Computed values

cadmium zinc sulfide (CdZn2S3) [Imm2, No. 44], (100) face, 9.7 Å thick / r2SCAN+D4 / conduction band minimum below the vacuum level 3.71 eV
hafnium titanium oxide (Hf2TiO6) [P4_2/mnm, No. 136], (001) face, 9.4 Å thick / hybrid DFT (HSE06) / conduction band minimum below the vacuum level 1.61 eV
BaMg2FeH8 [P-3m1], (10-10) surface, 11.7 Å film / DFT (PBEsol) / conduction band minimum below the vacuum level 2.53 eV
FLaO3Se [P2_1/m, No. 11], (010) face, 14.7 Å thick / HSE12s (remark: doubtful: the cells may differ in a second way, such as a distortion that only some of them made, so their differences needn't come from the stated change) / conduction band minimum below the vacuum level 1.75 eV
ordered Mg0.5Cd0.5S0.5Se0.5 [Pmn2_1, No. 31], (100) face, 8.3 Å thick / hybrid DFT (HSE06) / conduction band minimum below the vacuum level 3.51 eV
Ag2AlF5, (010) film, about 14 Å thick (on the ordered crystal's own axes), with H for the outermost F / PBEsol+D3 / conduction band minimum below the vacuum level 4.59 eV
PtSSe3Sn [Cm, No. 8], nanosheet, 2 layers thick / rev-vdW-DF2 (remark: doubtful) / conduction band minimum below the vacuum level 5.25 eV
LiO [Pnma], (001) surface, 9.2 Å film / r2SCAN+rVV10 / conduction band minimum below the vacuum level 2.01 eV